| Compound | Space group | Method | Result |
|---|---|---|---|
| Ca2PdPt4Ge3 | P-4m2 | r²SCAN | mean Bader charge (Ca) 1.45 e; mean Bader charge (Pd) -0.25 e; mean Bader charge (Pt) -0.92 e; mean Bader charge (Ge) 0.34 e |
| Nb2Pd9Sb | P4/mmm | r²SCAN | mean Bader charge (Nb) 1.50 e; mean Bader charge (Pd) -0.37 e; mean Bader charge (Sb) 0.33 e |
| Mg2Ag5Au5 | C2/m | r²SCAN | mean Bader charge (Mg) 1.60 e; mean Bader charge (Ag) -0.01 e; mean Bader charge (Au) -0.63 e |
| Ca3Rh4Ga4 | I-43m | r²SCAN | mean Bader charge (Ca) 1.41 e; mean Bader charge (Rh) -1.00 e; mean Bader charge (Ga) -0.06 e |